Ru6YAs4 (P-6m2, #187), substitutional silicon on the arsenic site (9-fold site), 1 out of 12; PET-MAD-S 1.6 (machine-learned potential); energy of substitution: -0.91 eV
4H-SiC, substitutional iron on the silicon site (site 2 of 2), 1 out of 16; r2SCAN+rVV10; energy of substitution: 3.86 eV
SnSe2, substitutional bismuth on the selenium site in a sheet, 1 out of 24; rev-vdW-DF2 (remark: doubtful: it includes the strain energy of another functional's geometry); energy of substitution: 1.72 eV
Ga4NP2As (P-4m2, #115), substitutional sulfur on the phosphorus site, 1 out of 8; PBEsol; energy of substitution: -0.14 eV